Computed values

Calculations on sodium disulfide in Pm-3m, #221 with revPBE (remark: doubtful: it includes the strain energy of another functional's geometry) yield a total energy with respect to the P-62m structure of 399.8 meV atom⁻¹.